Calculations on solid C10H14GeN2 (SMILES CC(C)(C)[N]1[Ge][NH]c2ccccc21) (molecular solid, space group: P-1, formula units per primitive cell: 16) with rev-vdW-DF2 yield an average germanium–nitrogen bond length of 1.894 Å, a shortest intermolecular germanium–germanium contact distance of 3.73 Å, an intermolecular d_min(Ge···H) of 2.81 Å and an intermolecular d_min(C···H) of 2.30 Å.